MACE-MPA-0 (machine-learned potential) gives PtNiSi2 (Pmc21) a ΔH_f of -0.58 eV per atom. MACE-MPA-0 (machine-learned potential) predicts that Li4Sc2BiSbS8 (P-1) has a Voigt–Reuss–Hill shear modulus of 25.21 GPa, a VRH Young's modulus of 64.28 GPa, a frequency of the highest optical mode at Γ in the computed cell of 302.4 cm⁻¹ and an alloy formation enthalpy from the C2/m parent compounds Li2ScBiS4 and Li2ScSbS4 of -0.436 meV per atom. PBEsol gives the (010) surface of PdNi2 (Immm) (7.0 Å film) an average nearest-neighbor distance of 2.468 Å, a slab thickness between the outermost nuclei of 5.310 Å and a shortest interatomic distance of 2.435 Å. WC predicts that W2Mo5 (C2/m) has a N(E) within ~0.4 eV of E_F of 0.592 states/eV per atom. PET-OMAD-S (machine-learned potential) gives the (001) surface of Hf3CN2 (I4/mmm) (13.8 Å film) a surface formation energy of 1.23 J/m². PBE+D3(BJ) gives a two-dimensional (2D) nanosheet of Hf2TiSe6 (R-3) (1 layer) a cleavage energy of 0.47 J/m². PBE gives the (100) surface of Pt2Mo-type VNi2 (3.7 Å film) a N(E) within ~0.2 eV of E_F of 1.523 states/eV per atom. PBEsol gives the (100) surface of PtNiAl2 (Pmn21) (8.2 Å film) a theoretical band-gap energy of 0.00 eV. LDA gives the (110) surface of B2 PdCu (Pm-3m) (6.3 Å film) a vacuum work function of 5.46 eV. PBEsol predicts that the (11-20) surface of SiTiN2 (R-3m) (6.9 Å film) has a vacuum work function of 4.17 eV. PBE predicts that a two-dimensional (2D) nanosheet of BiInSe3 has a theoretical largest E_g near the Fermi energy of 1.268 eV and a theoretical E_LUMO − E_HOMO of 1.268 eV. PBE predicts that a film, in (110) orientation, of AlP (about 10 Å thick) has a theoretical band-gap energy of 1.00 eV. PBE predicts that the (100) surface of Ti7C2N5 (C2/m) (9.4 Å film) (remark: doubtful: it includes the strain energy of another functional's geometry) has a surface formation energy of 1.94 J/m². SCAN predicts that Ga2AlAs2Sb (P3m1) has a theoretical E_LUMO − E_HOMO of 0.036 eV. PET-MAD-S 1.6 (machine-learned potential) gives a V_{Ta}× center in TaNbC (P3m1) (27-atom cell, from the pure elements) an E_f of 4.75 eV. PET-MAD-S 1.6+D3(BJ) (machine-learned potential) predicts that a two-dimensional (2D) nanosheet of ordered GaTe0.5Se0.5 (P-3m1) (3 layers) has a cleavage energy of 0.29 J/m². PBEsol predicts that a Sb_{Sn} center in SnSi5 (I-4m2) (1 in 5) has a theoretical largest E_g near the Fermi energy of 0.274 eV and a theoretical E_LUMO − E_HOMO of 0.000 eV. PBEsol predicts that NaIO2F2 (Cmcm) has a theoretical largest E_g near the Fermi energy of 4.169 eV and a theoretical E_LUMO − E_HOMO of 4.169 eV. LAK predicts that the (100) surface of AlB2N3 (Imm2) (5.5 Å film) has a CBM depth below vacuum of 2.84 eV. PBEsol gives ordered Na0.5Li0.5AlO2 (C2221) a hole conductivity effective mass (directional harmonic mean) of 2.647 mₑ, a Voigt–Reuss–Hill shear modulus of 43.41 GPa, a VRH Young's modulus of 111.6 GPa, a frequency of the highest optical mode at Γ in the computed cell of 861.5 cm⁻¹, an alloy formation enthalpy from the P41212 parent compounds LiAlO2 and NaAlO2 of 21.05 meV per atom and a polycrystalline Poisson's ratio ν (Hill average) of 0.285. PBEsol gives the (110) surface of BaWO4 (I41/amd) (5.7 Å film) a theoretical band-gap energy of 4.65 eV. LDA predicts that the (100) surface of ScVSn2 (Pmn21) (6.4 Å film) has a N(E) within ~0.2 eV of E_F of 0.709 states/eV per atom. AM05 predicts that the (11-20) surface of InGaAl2N4 (P3m1) (6.5 Å film) has a theoretical minimum vertical band gap of 1.442 eV. r2SCAN predicts that the (100) surface of MnSeO3 (Pnma) (6.0 Å film) (remark: not the ground state) has a surface formation energy of 0.53 J/m².